{"formula": "Ag(111) (Fm-3m)/Al(111) (Fm-3m) junction", "xc": "r²SCAN+rVV10", "interfacial work of separation [J m⁻²]": 2.32, "shortest film–substrate distance [Å]": 2.76, "ΔΦ (Ag relative to Al) [eV]": 0.499}
{"formula": "OsSn on an amorphous ZrO2 substrate", "xc": "r²SCAN with HSE06 band edges", "remark": "a learned potential made the glass; doubtful", "p-type barrier height [eV]": 3.49}
{"formula": "Ca3GaAs3", "sg": "No. 62", "xc": "HSE06 with spin-orbit coupling where it matters, averaged at 300 K, over all directions", "direction-averaged hole mass from HSE06 [m0]": 0.40}
{"formula": "V3B4(001) (Immm)/RbYS2(10-14) (R-3m) junction, coincidence cell 2", "xc": "r²SCAN+rVV10", "remark": "this method failed a lab check: work of separation", "interfacial work of separation [J m⁻²]": 1.37}
{"formula": "ZrS3 on ZrS2", "xc": "r²SCAN+rVV10 with HSE06 band edges", "conduction band lineup (ZrS3 measured from ZrS2) [eV]": 0.379}
{"formula": "ScS(100) (Fm-3m)/Ir(100) (Fm-3m) junction, coincidence cell 3", "xc": "r²SCAN+rVV10", "interfacial work of separation [J m⁻²]": 3.29, "shortest film–substrate distance [Å]": 2.54, "ΔΦ (ScS relative to Ir) [eV]": -2.99}
{"formula": "Ag3PS4(100) (Pmn21)/KYS2(0001) (R-3m) junction", "xc": "r²SCAN+rVV10", "interfacial work of separation [J m⁻²]": 0.722, "shortest film–substrate distance [Å]": 2.53, "interfacial dipole [eV]": 3.14}
{"formula": "NbRh on an amorphous Al2O3 substrate", "xc": "r²SCAN with HSE06 band edges", "remark": "a learned potential made the glass; doubtful", "p-type barrier height [eV]": 4.17}
{"formula": "ilmenite-type ZnTiO3", "sg": "R-3", "xc": "HSE06 hybrid DFT", "calculated smallest direct gap [eV]": 4.79, "measured": "band gap = 3.06 eV"}
{"formula": "Ti5Te4(100) (I4/m)/PtSn2(110) (Fm-3m) junction", "xc": "r²SCAN+rVV10", "interfacial work of separation [J m⁻²]": 0.433, "shortest film–substrate distance [Å]": 2.72, "ΔΦ (Ti5Te4 relative to PtSn2) [eV]": -0.684}
{"formula": "F-43m VFeSb(110) on Ima2 Sr2In2O5(100)", "xc": "r²SCAN+rVV10 with HSE06 band edges", "valence band lineup (VFeSb measured from Sr2In2O5) [eV]": -0.0147}
{"formula": "PaN(111) (Fm-3m)/Cu2O(111) (Pn-3m) junction", "xc": "r²SCAN+rVV10", "remark": "this method failed a lab check: work of separation", "interfacial work of separation [J m⁻²]": 5.06}
{"formula": "interface of ZnCdSe (Zn fraction 0.5625) with Zn0.4375Cd0.5Mg0.0625Se on a (001) Zn0.625Cd0.375Se substrate", "xc": "HSE06 + SOC", "conduction band lineup (Zn0.4375Cd0.5Mg0.0625Se measured from Zn0.5625Cd0.4375Se) [eV]": -0.0300, "valence band lineup (Zn0.5625Cd0.4375Se measured from Zn0.4375Cd0.5Mg0.0625Se) [eV]": 0.0329, "calculated energy gap of Zn0.5625Cd0.4375Se [eV]": 1.80, "calculated energy gap of Zn0.4375Cd0.5Mg0.0625Se [eV]": 1.80}
{"formula": "Ag(110) (Fm-3m)/Li3N(10-10) (P6/mmm) junction", "xc": "r²SCAN+rVV10", "remark": "this method failed a lab check: work of separation", "interfacial work of separation [J m⁻²]": 1.08}
{"formula": "WGe2/InGaAs2(001)", "xc": "r2SCAN meta-GGA", "energy per unit interface area [J m⁻²]": 1.38}
{"formula": "Fm-3m BaSe(100) on Pnma Ca2Si(100)", "xc": "r²SCAN+rVV10 with HSE06 band edges", "valence band lineup (BaSe measured from Ca2Si) [eV]": -2.31, "conduction band lineup (BaSe measured from Ca2Si) [eV]": -0.321}
{"formula": "P63/mmc Ti3Al(0001) on Fm-3m Cu(111)", "xc": "r²SCAN+rVV10", "interfacial work of separation [J m⁻²]": 3.89, "shortest film–substrate distance [Å]": 2.39, "ΔΦ (Ti3Al relative to Cu) [eV]": -0.630}
{"formula": "Cmcm SnSe(010) on Cmce LaOS(201)", "xc": "r²SCAN+rVV10 with HSE06 band edges", "valence band lineup (SnSe measured from LaOS) [eV]": 1.10, "conduction band lineup (SnSe measured from LaOS) [eV]": -0.924}
{"formula": "Hf5Sb4", "sg": "No. 87", "xc": "r2SCAN meta-GGA", "magnetic moment per atom [μB/atom]": 0.00}
{"formula": "CaSc2O4(100) (Pnma) on a MoTe2(0001) (P63/mmc) substrate", "xc": "r²SCAN+rVV10 with HSE06 band edges", "valence band lineup (CaSc2O4 measured from MoTe2) [eV]": -0.365, "conduction band lineup (CaSc2O4 measured from MoTe2) [eV]": 3.62}
{"formula": "SrTiO3(110) (Pm-3m) on a Bi2Te3(0001) (R-3m) substrate", "xc": "r²SCAN+rVV10 with HSE06 band edges", "valence band lineup (SrTiO3 measured from Bi2Te3) [eV]": -1.86, "conduction band lineup (SrTiO3 measured from Bi2Te3) [eV]": 1.21}
{"formula": "Rh2HfSi", "sg": "No. 63", "xc": "r2SCAN meta-GGA", "magnetic moment per atom [μB/atom]": 0.00}
{"formula": "I4/mmm Bi2O2Se(101) on P42/mnm MgF2(110)", "xc": "r²SCAN+rVV10 with HSE06 band edges", "valence band lineup (Bi2O2Se measured from MgF2) [eV]": 5.08, "conduction band lineup (Bi2O2Se measured from MgF2) [eV]": -3.61}
{"formula": "wurtzite cadmium(II) telluride", "xc": "r²SCAN+rVV10", "magnetic moment per atom [μB/atom]": 0.00}